Calculations on niobium substituting for zirconium (NbZr) (14-fold site) in Sb4Zr3 (I4/mmm, #139) (site fraction 1/15) with r2SCAN meta-GGA yield an electronic DOS in a window of about ±0.4 eV centered on the Fermi energy of 0.505 states/eV per atom.
With r2SCAN+rVV10, we obtain for Co3Ir3Nb2 (Fmmm, #69) an electronic DOS in a window of about ±0.4 eV centered on the Fermi energy of 0.635 states/eV per atom and a mixing enthalpy with respect to Pm-3m NbIr3 and Pm-3m NbCo3 of 13.90 meV atom⁻¹.
With rVV10, we obtain for a neutral selenium-on-tungsten antisite defect (SeW) (site 2 of 3) in S5Se3TaW3 (Cm, #8) (24-atom supercell) an electronic DOS in a window of about ±0.4 eV centered on the Fermi energy of 0.205 states/eV per atom.
Calculations on Ca2MgO6Ru (C2/m, #12) with r2SCAN+rVV10 yield an electronic DOS in a window of about ±0.4 eV centered on the Fermi energy of 0.287 states/eV per atom, a spin polarization near E_F of 98.43 % and a maximum site-projected spin moment of 1.224 Bohr magnetons.
With HSE06 hybrid DFT, we obtain for a neutral Ar interstitial in SrPt3P (C2/m) (30-atom cell) an electronic DOS in a window of about ±0.4 eV centered on the Fermi energy of 0.258 states/eV per atom.
Calculations on Mg3La3PdAu2 (P31m) with HISS yield an electronic DOS in a window of about ±0.4 eV centered on the Fermi energy of 0.707 states/eV per atom.
With r2SCAN meta-GGA, we obtain for Co2Hf (Fd-3m, #227) an electronic DOS in a window of about ±0.4 eV centered on the Fermi energy of 1.224 states/eV per atom.
With DFT-LDA, we obtain for CrPPd5 (P4/mmm, #123) an electronic DOS in a window of about ±0.4 eV centered on the Fermi energy of 0.700 states/eV per atom, a spin polarization near E_F of 73.61 % and a maximum site-projected spin moment of 3.042 Bohr magnetons.